Calculated properties

Compound & Case & Theory & Remark & Result \\
\hline
antipolar orthorhombic (Pbca) ZrO2 with La on 6.25% of the cation sites and Nb on 6.25% of the cation sites & clamped to the polar phase's (001) plane at -2% biaxial strain, in its own lowest orientation, one quasi-random Zr28La2Nb2O64 cell & r2SCAN+rVV10 & - & effective coordination of La atoms 6.9; mean interatomic distance from La to its bonded neighbors 2.380 Å; effective coordination of Zr atoms 6.7; mean interatomic distance from Zr to its bonded neighbors 2.151 Å; effective coordination of Nb atoms 6.6; mean interatomic distance from Nb to its bonded neighbors 2.053 Å \\
antipolar orthorhombic (Pbca) Hf0.5Zr0.5O2 with La on 6.25% of the cation sites and P on 6.25% of the cation sites & stress-free, one quasi-random Hf14Zr14La2P2O64 cell & r2SCAN+rVV10 & - & effective coordination of La atoms 6.8; mean interatomic distance from La to its bonded neighbors 2.409 Å; effective coordination of Hf atoms 6.5; mean interatomic distance from Hf to its bonded neighbors 2.123 Å; effective coordination of Zr atoms 6.5; mean interatomic distance from Zr to its bonded neighbors 2.145 Å \\
polar o-Hf₀.₅Zr₀.₅O₂ with 12.5% of the cations replaced by La and 3.12% of the O sites left vacant as compensation & lattice-matched to the polar phase's (111) plane under 0% biaxial strain, own minimum-energy orientation, cation disorder from a single Hf₁₄Zr₁₄La₄O₆₂ SQS & r2SCAN+rVV10 & - & effective coordination of La atoms 7.2; mean interatomic distance from La to its bonded neighbors 2.432 Å; effective coordination of Hf atoms 6.6; mean interatomic distance from Hf to its bonded neighbors 2.133 Å; effective coordination of Zr atoms 6.2; mean interatomic distance from Zr to its bonded neighbors 2.132 Å \\
antipolar orthorhombic Hf₀.₅Zr₀.₅O₂ (Pbca) with 6.25% of the cations replaced by La and 3.12% of the anions by Cl & fully relaxed, single Hf₁₅Zr₁₅La₂O₆₂Cl₂ SQS & r2SCAN+rVV10 & - & effective coordination of La atoms 7.0; mean interatomic distance from La to its bonded neighbors 2.409 Å; effective coordination of Hf atoms 6.6; mean interatomic distance from Hf to its bonded neighbors 2.139 Å; effective coordination of Zr atoms 6.7; mean interatomic distance from Zr to its bonded neighbors 2.156 Å \\
perovskite-type BaTiO₃ in which lanthanum replaces 1 of the barium atoms and gallium replaces 1 of the titanium atoms in 8 formula units & one quasirandom arrangement, vanishing stress tensor, sp. gr. R3m & r2SCAN+rVV10 & not checked against measurements & La-site ECoN 11.1; maximum La displacement from the ideal position 0.20 Å; ⟨Ti–X⟩ bond length 1.961 Å; shortest Ti bond length 1.874 Å; Ti-site ECoN 5.5; maximum Ti displacement from the ideal position 0.17 Å \\
perovskite SrHfO3 with 1 La for Sr and 1 Na for Sr in 8 formula units & lowest arrangement found, stress-free, space group Pm & r2SCAN+rVV10 & not checked against measurements & La-site ECoN 7.6; maximum La displacement from the ideal position 0.21 Å; ⟨Na–X⟩ bond length 2.658 Å; shortest Na bond length 2.458 Å; Na-site ECoN 6.5; maximum Na displacement from the ideal position 0.02 Å \\